Calculated properties

At the GGA-PBE level, rhombohedral Ga2 In1 O6 Sc1 (R3) (at 3 GPa) shows an orientationally averaged effective hole mass (harmonic average) of 1.898 mₑ.

At the GGA-PBEsol level, BaFe2HfO6 (R3) (-3.6% biaxial strain in the (0001) plane) (remark: doubtful) shows an orientationally averaged effective hole mass (harmonic average) of 2.440 mₑ.

At the PW91 level, K2Pb2PSb (P3m1) shows an orientationally averaged effective hole mass (harmonic average) of 0.242 mₑ.

At the PW91 level, monoclinic ordered Mg0.375Zn0.625O (Pm) (uniaxial strain ε = +1% along [001]) shows an orientationally averaged effective hole mass (harmonic average) of 0.754 mₑ.